Compound, System, Method, Remark, Result
a 5-layer stack of WS2 in AbA BcB CaC BcB CaC stacking, "sites lettered from the bottom, anions in capitals", r2SCAN+rVV10, -, Δz between the facing atomic planes of layers 1 and 2 (bottom layer = 1) 3.130 Å; Δz between the facing atomic planes of layers 2 and 3 (bottom layer = 1) 3.120 Å; Δz between the facing atomic planes of layers 3 and 4 (bottom layer = 1) 3.120 Å; Δz between the facing atomic planes of layers 4 and 5 (bottom layer = 1) 3.130 Å
a 5-layer stack of MoS2 in AbA CaC AbA BaB AcA stacking, "sites lettered from the bottom, anions in capitals", r2SCAN+rVV10, -, Δz between the facing atomic planes of layers 1 and 2 (bottom layer = 1) 3.101 Å; Δz between the facing atomic planes of layers 2 and 3 (bottom layer = 1) 3.091 Å; Δz between the facing atomic planes of layers 3 and 4 (bottom layer = 1) 3.110 Å; Δz between the facing atomic planes of layers 4 and 5 (bottom layer = 1) 3.100 Å
5-layer stack of InSe in AbbA BccB AbbA BccB AbbA stacking, "site order: bottom to top, uppercase = anion", rev-vdW-DF2, not checked against measurements, Δz between the facing atomic planes of layers 1 and 2 (bottom layer = 1) 3.011 Å; Δz between the facing atomic planes of layers 2 and 3 (bottom layer = 1) 3.007 Å; Δz between the facing atomic planes of layers 3 and 4 (bottom layer = 1) 3.007 Å; Δz between the facing atomic planes of layers 4 and 5 (bottom layer = 1) 3.011 Å
"a stack of MoS2, MoS2 and WS2 (bottom to top) in AbA BaB AbA stacking", "sites lettered from the bottom, anions in capitals, strained to a common lattice", r2SCAN+rVV10, not checked against measurements, Δz between the facing atomic planes of layers 1 and 2 (bottom layer = 1) 3.118 Å; Δz between the facing atomic planes of layers 2 and 3 (bottom layer = 1) 3.126 Å